Compound, Symmetry, Functional, Harmonic mean of the directional hole effective masses [m0]
SnGeTiO6, "P312, no. 149", DFT-r2SCAN, 1.734